First-principles data

Ba$_{2}$VS$_{4}$ in P2$_{1}$/m, #11 was studied in HSE06, where its maximum atom-resolved spin moment equals 1.008 Bohr magnetons. Within r²SCAN, a neutral fluorine interstitial ($\mathrm{F_{i}}$) in TiV$_{2}$MoO$_{10}$ in P4, #75 (cell size N$_{atoms}$ = 28) (remark: doubtful) is found to have a maximum atom-resolved spin moment of 0.332 Bohr magnetons. Fe2P2O7 in C2/m was studied in PBEsol+SOC, where its maximum atom-resolved spin moment equals 3.610 Bohr magnetons and its highest atom-resolved orbital moment m$_{L}$ in absolute value equals 0.040 Bohr magnetons. A neutral vacant aluminum site (VAl) (next to 4 As) in InAlPAs in Pmm2, #25 (cell size N$_{atoms}$ = 32) was studied in vdW-DF2, where its maximum atom-resolved spin moment equals 0.109 Bohr magnetons. Within PBEsol+SOC, the (010) U$_{2}$SbAsSe$_{2}$ surface in P2$_{1}$/m, #11 (d$_{slab}$ = 8.0 Å) (remark: doubtful: differences from other cells or methods may come from unequal k-meshes, smearings or other settings) is found to have a maximum atom-resolved spin moment of 1.874 Bohr magnetons and a highest atom-resolved orbital moment m$_{L}$ in absolute value of 2.838 Bohr magnetons. Within PBEsol+U, UCu$_{2}$P$_{2}$O$_{10}$ in C2/m, #12 is found to have a maximum atom-resolved spin moment of 0.712 Bohr magnetons. Within r²SCAN-L, Co6AgIrAl8 in Pm-3m (remark: doubtful) is found to have a maximum atom-resolved spin moment of 0.515 Bohr magnetons. The (110) surface of CaV3O8 in C2/m (9.3 Å film) was studied in r²SCAN, where its maximum atom-resolved spin moment equals 0.625 Bohr magnetons.